Simulation summary

formula & case & functional & remark & ΔE‡ for the hop into a neighboring Zr vacancy [eV] \\
\hline
Ge_Zr in a-Ni50Zr50 & mean over sites & PBEsol on r2SCAN geometries & not checked against measurements; a learned potential made the glass; only 1 site gave a value; sites were chosen for an easy hop of the host's atom & 0.31 \\